DFT results

formula & symmetry & case & functional & remark & result \\
\hline
tetragonal Ga1 Ir2 Ti1 & I4/mmm, #139 & under uniaxial strain of -3% in the [001] direction & rSCAN & - & density of states within about 0.2 eV of the Fermi level 0.238 states/eV per atom; mean Fermi velocity 7.111 10⁵ m/s \\
hexagonal Au1 Ni3 & P6_3/mmc, #194 & cell parameters taken from Ni3In & DFT (PBEsol) & - & density of states within about 0.2 eV of the Fermi level 1.883 states/eV per atom; spin polarisation near the Fermi level -77.32 %; shear modulus (Hill average) 45.94 GPa; Young's modulus (Hill average) 126.6 GPa; elastic constant C11 218.7 GPa; elastic constant C12 151.7 GPa \\
hexagonal C2 Pb1 Sc4 Zn1 & P-6m2, #187 & - & DFT (PBEsol) & without LO-TO splitting & top optical phonon 510 cm⁻¹ \\
MgB4 & Pnma & - & HSE06 hybrid DFT & - & computed smallest direct gap 1.155 eV; hole mass (harmonic mean over directions) 0.274 m_e \\
tetragonal Cr1 Ni3 V4 & P4/mmm, #123 & - & PET-OMat-S (machine-learned potential) & - & volume 12 Å³ per atom \\
monoclinic Hf1 S8 Ti1 V1 Zr1 & P2/m, #10 & - & r2SCAN+rVV10 & - & mean distance from the V site to its 6 nearest neighbours 2.417 Å \\
tetragonal ordered NiGe0.5Si0.5 & P4/nmm, #129 & - & PET-OMat-S (machine-learned potential) & - & lowest optical phonon at the zone centre (negative if imaginary) 95.49 cm⁻¹ \\
tetragonal ordered PbS0.375Se0.5Te0.125 & P4/mmm, #123 & - & DFT (PBEsol) & - & volume 28 Å³ per atom \\
tetragonal Fe1 Hf3 & P4/mmm, #123 & - & MACE-MPA-0 (machine-learned potential) & - & energy of formation -0.1 eV per atom \\
Ti2CuAl3 & P63/mmc & +2.4% shear strain between [11-20] and [0001] & HSE06 hybrid DFT & - & density of states within about 0.4 eV of the Fermi level 0.360 states/eV per atom; spin polarisation near the Fermi level -33.84 %; largest spin moment on one atom 0.821 μB \\
monoclinic ordered Bi2Se0.25S1.25Te1.5 & Pm, #6 & - & r2SCAN+D3(BJ) & - & lattice constant a 7.281 Å; lattice constant b 4.203 Å; lattice constant c 20.11 Å; density 7.277 g/cm³; mean distance to the nearest neighbour 2.955 Å; β of the conventional cell 96.98 ° \\
cubic Po3 Sc4 Te1 & Pm-3m, #221 & - & DFT (PBEsol) & - & Poisson's ratio (Hill average) 0.341; longitudinal speed of sound in a polycrystal 3.544 km/s; transverse speed of sound in a polycrystal 1.740 km/s; elastic Debye temperature 195.8 K \\
Pb6SSeTe4 & Cm & - & evGW0@PBEsol & - & computed smallest direct gap 0.889 eV \\
orthorhombic Co1 Ni7 Pd3 Pt1 & Pmm2, #25 & - & PET-OMat-S (machine-learned potential) & - & volume 12 Å³ per atom \\
orthorhombic Ga2 Mg1 Te4 & Fmm2, #42 & - & r2SCAN meta-GGA & - & onset of strong absorption (10 per μm) 2.172 eV; reflectance at 589 nm 28.72 %; refractive index at 589 nm 3.250; extinction coefficient at 589 nm 0.419; refractive index at 193 nm 1.592; extinction coefficient at 193 nm 2.396 \\
hexagonal Al1 B2 & P6/mmm, #191 & [11-20] axis strained by +3%, remaining dimensions unchanged & optB86b-vdW & - & density of states within about 0.2 eV of the Fermi level 0.125 states/eV per atom; energy relative to the unstrained cell 12.66 meV/atom; uniaxial stress, positive in tension 15.76 GPa \\